crystal; system; method; cobalt-carbon distance in the activated complex (bond being broken) [Å]; imaginary frequency of the transition state (magnitude, rigid slab) [cm-1]; Bader charge on the adsorbate in the transition state (net) [e]; zero-point energy contribution to the forward activation barrier [eV]
the reaction Co(CH2CHCH2)(CO)3* → Co(CO)3* + CH2CHCH2* on Co/Si-terminated CoSi(100) precovered with 2.6 CH2CHCH2 per nm²; 1.56 nm² cell; rev-vdW-DF2; 2.97; 238; -1.52; -0.08